Relaxed structures from a DFT study of Mn substituting for Al at the Σ3 (112)[1-10] symmetric tilt grain boundary in L12 Al3Sc

They can include metastable forms and reference structures, such as a clean host or a free molecule. Learned potentials proposed many of the starting structures, and made any amorphous part.

A bicrystal and its third vector (Al179MnSc60, net moment 3.5 μB), relaxed in r2SCAN:
240
Lattice="11.5587 7.0782 0.0011 -11.5587 7.0782 0.0011 0 0.0039 25.5711" pbc="T T T"
Sc 0.001 2.247 0.121
Sc 0.001 9.325 0.121
Al -7.164 4.611 0.354
Al -4.392 4.611 0.354
Al 4.395 4.613 0.356
Al 7.166 4.613 0.356
Al -1.481 4.698 0.415
Al 1.483 4.699 0.416
Al -1.481 11.777 0.417
Al 1.483 11.776 0.416
Sc -2.955 2.211 0.858
Sc 2.958 2.212 0.858
Al -5.778 9.198 0.866
Al 5.78 9.194 0.865
Sc -2.956 9.29 0.859
Sc 2.957 9.289 0.859
Al -10.169 7.023 1.823
Al -1.387 7.023 1.823
Al 1.389 7.023 1.825
Al 10.172 7.023 1.825
Al -7.182 6.943 1.859
Al -4.375 6.943 1.859
Al 4.377 6.942 1.861
Al 7.184 6.942 1.861
Al -2.898 4.57 2.742
Al 2.901 4.571 2.745
Al -2.899 11.649 2.746
Al 2.901 11.648 2.743
Sc -5.778 4.56 2.772
Sc 0.001 4.613 2.776
Sc 5.78 4.562 2.775
Sc 0.001 11.691 2.776
Al -1.424 2.22 3.407
Al 1.426 2.221 3.408
Al -1.424 9.299 3.409
Al 1.426 9.299 3.408
Al -7.223 9.28 3.471
Al -4.334 9.28 3.471
Al 4.336 9.278 3.469
Al 7.225 9.278 3.469
Sc -8.673 6.965 4.349
Sc -2.884 6.965 4.349
Al 0.001 6.98 4.349
Al 0.001 14.058 4.349
Al -5.778 6.961 4.35
Sc 2.886 6.965 4.353
Al 5.78 6.96 4.354
Sc 8.675 6.965 4.353
Al -7.225 4.609 5.222
Al -4.332 4.609 5.222
Al -1.445 4.621 5.216
Al 1.448 4.62 5.219
Al 4.334 4.609 5.228
Al 7.227 4.609 5.228
Al -1.446 11.699 5.22
Al 1.447 11.699 5.217
Al -2.882 2.251 5.98
Sc 0 2.257 5.971
Al 2.884 2.252 5.981
Sc -5.778 9.315 5.999
Al -2.882 9.331 5.982
Sc 0.002 9.335 5.971
Al 2.884 9.329 5.981
Sc 5.78 9.313 5.993
Al -10.114 6.966 6.859
Al -7.23 6.952 6.852
Al -4.327 6.952 6.852
Al -1.442 6.966 6.859
Al 1.442 6.963 6.861
Al 4.332 6.95 6.858
Al 7.229 6.95 6.858
Al 10.119 6.963 6.861
Al -5.778 4.587 7.74
Al 0.001 4.617 7.737
Al 0.001 11.696 7.737
Sc -2.892 4.608 7.757
Sc 2.897 4.607 7.769
Al 5.78 4.589 7.757
Sc -2.895 11.685 7.77
Sc 2.894 11.686 7.758
Al -1.433 2.244 8.466
Al 1.434 2.244 8.466
Al -7.226 9.293 8.464
Al -4.33 9.293 8.464
Al -1.432 9.322 8.467
Al 1.435 9.322 8.467
Al 4.331 9.296 8.459
Al 7.229 9.296 8.459
Sc -5.778 6.941 9.326
Sc 5.78 6.948 9.338
Al -8.653 6.957 9.372
Al -2.904 6.957 9.372
Sc -0.006 6.984 9.386
Al 2.897 6.954 9.377
Al 8.663 6.954 9.377
Sc 0.008 14.063 9.386
Al -1.497 4.698 10.362
Al 1.488 4.702 10.367
Al -1.486 11.781 10.368
Al 1.499 11.776 10.363
Al -7.198 4.664 10.482
Al -4.358 4.664 10.482
Al 4.352 4.668 10.495
Al 7.209 4.668 10.495
Sc -2.884 2.274 10.837
Sc 2.88 2.281 10.836
Sc -2.878 9.359 10.838
Sc 2.886 9.352 10.838
Al -0.001 2.349 10.931
Al -5.778 9.321 10.876
Al 5.78 9.331 10.871
Al 0.003 9.427 10.931
Al -9.996 7.037 11.894
Al -7.204 7.008 11.899
Al -4.352 7.008 11.899
Al -1.56 7.037 11.894
Al 1.528 7.046 11.89
Al 4.316 7.033 11.9
Al 7.245 7.033 11.9
Al 10.033 7.046 11.89
Sc -0.001 4.837 12.91
Sc 0.003 11.916 12.91
Mn 5.78 5.029 13.117
Al -7.164 9.579 13.148
Al -4.392 9.579 13.148
Al 4.389 9.558 13.149
Al 7.172 9.558 13.149
Al -1.482 2.391 13.202
Al 1.48 2.38 13.202
Al -1.478 9.459 13.203
Al 1.484 9.47 13.203
Sc -2.957 4.881 13.644
Sc 2.929 4.876 13.638
Al -5.778 4.972 13.643
Sc -2.927 11.954 13.639
Sc 2.959 11.959 13.645
Al -10.171 7.14 14.61
Al -1.386 7.14 14.61
Al 1.389 7.148 14.612
Al 10.172 7.148 14.612
Al -7.184 7.232 14.645
Al -4.373 7.232 14.645
Al 4.4 7.181 14.621
Al 7.16 7.181 14.621
Al -2.902 2.505 15.519
Al 2.904 2.521 15.526
Al -2.902 9.599 15.527
Al 2.905 9.583 15.52
Sc 0.003 2.474 15.559
Sc -5.778 9.601 15.56
Sc -0.001 9.553 15.559
Sc 5.78 9.596 15.556
Al -7.223 4.882 16.249
Al -4.334 4.882 16.249
Al -1.425 4.863 16.186
Al 1.423 4.868 16.191
Al 4.348 4.883 16.222
Al 7.212 4.883 16.222
Al -1.421 11.946 16.192
Al 1.427 11.941 16.187
Al 0 0.104 17.13
Sc -8.673 7.198 17.134
Al -5.778 7.201 17.134
Sc -2.884 7.198 17.134
Al 0.002 7.182 17.13
Sc 2.89 7.194 17.126
Al 5.78 7.198 17.13
Sc 8.67 7.194 17.126
Al -1.447 2.461 17.997
Al 1.447 2.464 17.999
Al -1.445 9.542 18
Al 1.449 9.54 17.998
Al -7.225 9.553 18.007
Al -4.331 9.553 18.007
Al 4.334 9.551 18.003
Al 7.227 9.551 18.003
Sc -5.778 4.847 18.773
Al -2.882 4.832 18.762
Sc -0.001 4.826 18.75
Al 2.886 4.831 18.754
Sc 5.78 4.846 18.769
Al -2.884 11.909 18.755
Sc 0.003 11.904 18.75
Al 2.884 11.911 18.763
Al -10.118 7.197 19.644
Al -7.23 7.211 19.636
Al -4.327 7.211 19.636
Al -1.438 7.197 19.644
Al 1.444 7.196 19.641
Al 4.329 7.209 19.631
Al 7.232 7.209 19.631
Al 10.117 7.196 19.641
Sc -2.892 2.477 20.535
Al 0 2.467 20.52
Sc 2.893 2.477 20.536
Al 0.002 9.545 20.52
Al -5.778 9.572 20.527
Sc -2.891 9.555 20.537
Sc 2.894 9.555 20.536
Al 5.78 9.57 20.522
Al -1.432 4.841 21.248
Al 1.435 4.841 21.248
Al -7.228 4.865 21.241
Al -4.329 4.865 21.241
Al 4.331 4.866 21.24
Al 7.23 4.866 21.24
Al -1.432 11.919 21.249
Al 1.434 11.92 21.249
Sc -5.778 7.213 22.111
Sc 5.78 7.214 22.107
Sc 0 0.103 22.176
Al -8.655 7.208 22.155
Al -2.901 7.208 22.155
Sc 0.002 7.182 22.176
Al 2.904 7.207 22.153
Al 8.657 7.207 22.153
Al -1.494 2.39 23.14
Al 1.496 2.39 23.141
Al -1.494 9.468 23.143
Al 1.496 9.468 23.141
Al -7.199 9.501 23.254
Al -4.358 9.501 23.254
Al 4.36 9.501 23.251
Al 7.2 9.501 23.251
Sc -2.882 4.808 23.618
Sc 2.885 4.808 23.619
Sc -2.882 11.887 23.62
Sc 2.885 11.886 23.62
Al 0.001 4.737 23.715
Al -5.778 4.84 23.659
Al 5.78 4.841 23.66
Al 0.001 11.816 23.715
Al -9.998 7.131 24.68
Al -1.559 7.131 24.68
Al 1.562 7.131 24.68
Al 9.999 7.131 24.68
Al -7.208 7.176 24.682
Al -4.348 7.176 24.682
Al 4.351 7.176 24.68
Al 7.209 7.176 24.68

A bicrystal and its third vector (Al89MnSc30, net moment 3.4 μB), relaxed in r2SCAN:
120
Lattice="11.5587 0 0 0 7.0782 0.0051 0 0.0185 25.5731" pbc="T T T"
Sc 0 2.244 0.123
Al 4.394 4.612 0.359
Al 7.166 4.612 0.359
Al 1.483 4.694 0.418
Al 10.077 4.694 0.418
Al 5.78 2.123 0.871
Sc 2.958 2.211 0.859
Sc 8.602 2.211 0.859
Al 1.389 7.022 1.827
Al 10.171 7.022 1.827
Al 4.377 6.943 1.863
Al 7.183 6.943 1.863
Al 2.9 4.576 2.747
Al 8.659 4.575 2.747
Sc 0 4.612 2.779
Sc 5.78 4.564 2.779
Al 1.425 2.222 3.409
Al 10.134 2.222 3.409
Al 4.335 2.204 3.473
Al 7.225 2.204 3.473
Al 0 6.981 4.353
Sc 2.886 6.969 4.357
Al 5.78 6.962 4.359
Sc 8.673 6.968 4.357
Al 1.448 4.624 5.223
Al 4.333 4.613 5.232
Al 7.226 4.613 5.232
Al 10.111 4.624 5.223
Sc 5.78 2.239 5.999
Sc 0 2.259 5.975
Al 2.884 2.255 5.986
Al 8.675 2.255 5.986
Al 1.444 6.968 6.864
Al 4.331 6.954 6.863
Al 7.229 6.954 6.863
Al 10.115 6.968 6.864
Al 0 4.623 7.741
Sc 2.896 4.613 7.778
Al 5.78 4.589 7.758
Sc 8.664 4.613 7.778
Al 1.434 2.25 8.469
Al 4.332 2.219 8.465
Al 7.227 2.219 8.465
Al 10.125 2.25 8.469
Sc 5.78 6.945 9.344
Sc 0 6.994 9.382
Al 2.9 6.962 9.384
Al 8.659 6.962 9.384
Al 1.491 4.713 10.379
Al 10.069 4.713 10.379
Al 4.35 4.678 10.523
Al 7.209 4.678 10.523
Sc 2.88 2.286 10.84
Sc 8.679 2.286 10.84
Al 5.78 2.256 10.868
Al 0 2.358 10.932
Al 1.531 7.062 11.894
Al 4.324 7.064 11.912
Al 7.235 7.064 11.912
Al 10.028 7.062 11.894
Sc 0 4.863 12.921
Al 1.481 2.411 13.204
Al 10.078 2.411 13.204
Al 4.392 2.539 13.151
Al 7.167 2.539 13.151
Mn 5.779 5.075 13.161
Sc 2.929 4.908 13.643
Sc 8.63 4.908 13.642
Al 1.386 0.095 14.614
Al 4.397 0.145 14.625
Al 7.162 0.144 14.625
Al 10.172 0.095 14.614
Al 2.907 2.533 15.518
Al 8.652 2.533 15.518
Sc 0 2.504 15.557
Sc 5.779 2.546 15.556
Al 1.424 4.892 16.185
Al 4.349 4.909 16.216
Al 7.21 4.909 16.216
Al 10.135 4.892 16.185
Al 0 0.129 17.129
Sc 2.89 0.139 17.128
Al 5.779 0.145 17.129
Sc 8.669 0.139 17.128
Al 1.449 2.486 17.997
Al 4.333 2.497 18.002
Al 7.226 2.497 18.002
Al 10.11 2.486 17.997
Sc 0 4.849 18.749
Al 2.887 4.855 18.755
Sc 5.78 4.869 18.766
Al 8.672 4.855 18.755
Al 1.442 0.141 19.641
Al 10.117 0.141 19.641
Al 4.329 0.154 19.632
Al 7.231 0.154 19.632
Al 0 2.489 20.52
Sc 2.892 2.5 20.535
Al 5.78 2.515 20.522
Sc 8.667 2.5 20.535
Al 1.433 4.863 21.25
Al 4.331 4.887 21.242
Al 7.228 4.887 21.242
Al 10.126 4.863 21.25
Sc 5.78 0.158 22.107
Sc 0 0.127 22.176
Al 2.904 0.153 22.154
Al 8.655 0.153 22.154
Al 1.495 2.415 23.142
Al 10.065 2.415 23.143
Al 4.359 2.448 23.249
Al 7.2 2.448 23.249
Sc 2.884 4.833 23.623
Sc 8.675 4.833 23.623
Al 0 4.764 23.718
Al 5.78 4.865 23.662
Al 1.563 0.08 24.683
Al 4.35 0.124 24.683
Al 7.209 0.124 24.683
Al 9.996 0.08 24.683
